Computed values

According to G0W0@ωB97X-D3(BJ)//ωB97X-D3(BJ), gaseous n-C6H14 (name: hexane) has a vertical ionization energy from occupied level 13 (counted from the HOMO, degenerate levels as one) of 16.4 eV, a vertical ionization energy from occupied level 14 (counted from the HOMO, degenerate levels as one) of 19.3 eV and a vertical ionization energy from occupied level 15 (counted from the HOMO, degenerate levels as one) of 19.5 eV.
According to ωB97X-D3(BJ), RhCl3 + CH3C(O)OH → Rh(CH3C(O)O)Cl2 + HCl (protonolysis, gas phase) (remark: a ground state's spin is unsure) has an entropy of the singlet transition state relative to the separated reactants at 298 K and 1 bar of -180.8 J/(mol K) and a ZPE contribution to ΔH‡ relative to the separated reactants on the singlet surface of -9.2 kJ mol⁻¹.